crystal & symmetry & system & method & remark & result \\
\hline
Cd3Zn3S5Se & P3m1 & Bi substituting for S (site 3 of 5), 1 in 15 & DFT (PBEsol) & - & lattice constant a 3.983 angstrom; unit-cell parameter c 20.05 angstrom; mean dopant-site bond length (CN = 4) 2.779 angstrom; relative change in volume per atom 2.072 % \\
Hf$_{2}$GeSiO$_{8}$ & I$\bar{4}$ & Ta atom occupying a Hf lattice site (site 1 of 2), 1/4 substitution & MACE-MPA-0 (machine-learned potential) & - & ΔE$_{sub}$ 2.16 eV \\
K$_{3}$TaNb$_{2}$O$_{9}$ & Amm2 & neutral Nb-site vacancy, 30-atom simulation cell & DFT (r2SCAN) & doubtful & net μ$_{spin}$ per cell 3 Bohr magnetons \\
TiNiGe (100) surface & Pnma & 6.1 Å slab & DFT (LDA) & - & γ$_{surf}$ 2.62 J/m^2 \\
rhombohedral SbI3 & R-3 & sheet, 1 layer & PET-OMat-S+D3(BJ) (machine-learned potential) & - & ΔH$_{f}$ -0.60 eV/atom \\
Cd$_{3}$Se$_{2}$Te (110) surface & Cmc2$_{1}$ & 8.7 Å slab & DFT (PBEsol) & - & calculated E$_{gap}$ 1.52 eV \\
LiCaGaAs$_{2}$ (11$\bar{2}$0) surface & P3m1 & 8.3 Å slab & DFT (PBEsol) & - & electron affinity χ 3.51 eV \\
anduoite (RuAs$_{2}$) & - & neutral Ru-site vacancy, 24-atom supercell, Ru-rich conditions & rSCAN & doubtful: it includes the strain energy of another functional's geometry & formation enthalpy 3.29 eV \\
MgZrInC & P-6m2 & - & r2SCAN+rVV10 & - & DOS within ~0.4 eV of E$_{F}$ 0.257 states/eV per atom \\
Bi$_{2}$InSbTe$_{6}$ & - & S atom occupying a Te lattice site (site 2 of 6) in a sheet, 1/12 substitution & DFT (PBE) & doubtful & electron affinity χ 4.68 eV \\
Cd$_{3}$ZnS$_{2}$Se$_{2}$ (010) surface & Cm & 10.4 Å slab & DFT (PBE) & - & calculated minimum vertical band gap 1.459 eV \\
ScAl$_{2}$N$_{3}$ (0001) surface & P$\bar{3}$m1 & 12.7 Å slab & BLYP & - & calculated E$_{gap}$ 3.31 eV \\